Relaxed structures from a DFT study of a free-standing (111) film of 5 cation layers cut from polar orthorhombic (Pca21) HfO2; polar axis c, with 1 × (O replaced by N on the positive face and H⁺ added on the negative face) per 45 Å² cell

They can include metastable forms, forms that only their symmetry keeps from distorting, and reference structures, such as a clean host or a free molecule. Many lattices were held, and may come from another functional. Learned potentials proposed many of the starting structures, and made any amorphous part.

A film (1 H, 20 Hf, 1 N and 39 O atoms), relaxed in r2SCAN+rVV10:
61
Lattice="7.1084 0 0 3.5377 6.319 0 0 0 28.8" pbc="T T F"
O 0.99 0.005 7.009
O 8.702 5.609 7.073
O 3.571 2.591 7.226
O 6.858 2.549 7.712
Hf 3.449 4.848 7.819
Hf 5.09 1.28 8.006
Hf 1.834 1.576 7.962
Hf 7.224 4.567 8.244
N 3.342 0.276 8.633
O 9.008 3.669 8.86
O 5.125 4.415 8.905
O 6.41 0.027 9.183
O 4.685 2.004 9.946
O 1.518 1.42 10.019
O 7.194 4.571 10.348
Hf 3.423 0.451 10.727
Hf 5.311 3.684 10.868
Hf 8.772 3.314 10.988
Hf 7.094 0.244 11.075
O 3.344 4.453 11.103
O 6.897 2.283 11.607
O 5.403 5.737 11.726
O 5.115 0.136 11.851
O 2.842 2.002 12.112
O 8.143 4.024 12.915
O 5.106 3.413 12.97
O 7.18 0.287 13.302
Hf 6.962 2.455 13.718
Hf 8.852 5.698 13.811
Hf 5.181 5.331 13.885
O 3.331 0.134 14.032
Hf 3.537 2.241 14.005
O 3.317 4.285 14.518
O 5.388 1.424 14.683
O 1.55 2.15 14.8
O 6.367 4.009 15.063
O 4.586 6.005 15.842
O 8.663 5.432 15.924
O 3.604 2.294 16.233
Hf 3.392 4.459 16.626
Hf 1.753 1.35 16.755
Hf 5.163 1.035 16.883
Hf 7.084 4.264 16.927
O 6.873 2.132 16.968
O 6.848 6.276 17.473
O 8.925 3.429 17.603
O 5.098 4.103 17.71
O 9.947 6.002 18.023
O 1.551 1.143 18.84
O 4.53 1.707 18.801
O 7.158 4.332 19.173
Hf 5.256 3.455 19.628
Hf 3.388 0.102 19.672
Hf 8.642 2.97 19.682
Hf 10.467 6.294 19.919
O 3.247 4.034 19.981
O 6.789 2.12 20.391
O 5.218 5.433 20.444
O 8.622 6.1 20.668
O 2.636 1.636 21.026
H 3.135 1.928 21.791

A film (1 H, 20 Hf, 1 N and 39 O atoms), relaxed in r2SCAN+rVV10:
61
Lattice="7.1084 0 0 3.5377 6.319 0 0 0 28.7" pbc="T T F"
O 0.95 0.048 6.991
O 8.648 5.707 7.007
O 3.597 2.464 7.12
O 6.822 2.538 7.577
Hf 3.401 4.856 7.81
Hf 5.136 1.322 7.908
Hf 1.809 1.634 7.9
Hf 7.251 4.531 8.147
O 3.35 0.263 8.596
N 8.978 3.647 8.739
O 5.118 4.41 8.824
O 6.365 0.044 9.148
O 4.626 2.003 9.847
O 1.543 1.335 9.936
O 7.168 4.611 10.275
Hf 3.434 0.446 10.704
Hf 8.764 3.308 10.841
Hf 5.298 3.681 10.788
Hf 7.107 0.234 11.021
O 3.339 4.458 11.055
O 6.896 2.289 11.486
O 5.41 5.723 11.678
O 5.113 0.171 11.802
O 2.831 1.99 12.028
O 8.127 4.037 12.827
O 5.105 3.397 12.891
O 7.184 0.292 13.226
Hf 6.968 2.46 13.622
Hf 8.852 5.687 13.742
Hf 5.182 5.32 13.816
Hf 3.538 2.235 13.926
O 3.327 0.133 13.966
O 3.318 4.282 14.44
O 5.393 1.423 14.607
O 1.546 2.155 14.721
O 6.366 4.001 14.985
O 8.662 5.426 15.847
O 4.582 6.002 15.765
O 3.602 2.291 16.153
Hf 3.391 4.455 16.552
Hf 1.752 1.348 16.674
Hf 5.163 1.033 16.801
Hf 7.083 4.258 16.85
O 6.872 2.129 16.897
O 6.847 6.273 17.391
O 8.925 3.424 17.525
O 5.097 4.101 17.631
O 9.943 5.997 17.945
O 4.526 1.705 18.72
O 1.55 1.138 18.759
O 7.157 4.328 19.093
Hf 5.254 3.451 19.549
Hf 3.387 0.098 19.591
Hf 8.64 2.965 19.603
Hf 10.465 6.29 19.84
O 3.245 4.03 19.903
O 6.787 2.116 20.311
O 5.216 5.428 20.364
O 8.62 6.097 20.588
O 2.633 1.631 20.946
H 3.135 1.924 21.709

A film (1 H, 20 Hf, 1 N and 39 O atoms), relaxed in r2SCAN+rVV10:
61
Lattice="7.1084 0 0 3.5377 6.319 0 0 0 28.8" pbc="T T F"
O 1.016 0.021 6.994
O 8.679 5.717 7.118
O 3.569 2.456 7.177
O 6.888 2.51 7.687
Hf 3.424 4.922 7.844
Hf 1.805 1.607 7.94
Hf 5.131 1.356 7.999
Hf 7.195 4.554 8.282
O 3.329 0.283 8.632
O 9.03 3.635 8.754
O 5.122 4.349 8.806
O 6.436 0.048 9.189
O 4.675 1.975 9.917
O 1.561 1.39 9.986
N 7.212 4.592 10.315
Hf 3.454 0.407 10.775
Hf 5.365 3.687 10.864
Hf 8.769 3.324 10.952
O 3.357 4.448 11.04
Hf 7.117 0.235 11.105
O 6.923 2.257 11.61
O 5.396 5.734 11.747
O 5.14 0.166 11.891
O 2.848 1.968 12.126
O 8.19 4.003 12.925
O 5.134 3.405 12.961
O 7.198 0.263 13.32
Hf 6.991 2.44 13.723
Hf 8.873 5.676 13.834
Hf 5.202 5.31 13.905
O 3.353 0.11 14.045
Hf 3.555 2.222 14.001
O 3.347 4.261 14.535
O 5.411 1.414 14.691
O 1.571 2.127 14.811
O 6.397 3.988 15.07
O 8.689 5.414 15.937
O 4.612 5.982 15.857
O 3.624 2.272 16.246
Hf 3.417 4.436 16.642
Hf 1.778 1.33 16.767
Hf 5.186 1.02 16.892
Hf 7.108 4.244 16.939
O 6.897 2.112 16.981
O 6.873 6.255 17.485
O 8.948 3.41 17.615
O 5.124 4.081 17.72
O 9.972 5.983 18.034
O 4.555 1.688 18.812
O 1.577 1.125 18.852
O 7.183 4.312 19.183
Hf 5.282 3.435 19.64
Hf 3.414 0.083 19.684
Hf 8.667 2.951 19.695
Hf 10.492 6.275 19.929
O 3.272 4.015 19.99
O 6.815 2.101 20.404
O 5.243 5.413 20.454
O 8.648 6.08 20.679
O 2.663 1.617 21.038
H 3.16 1.906 21.806
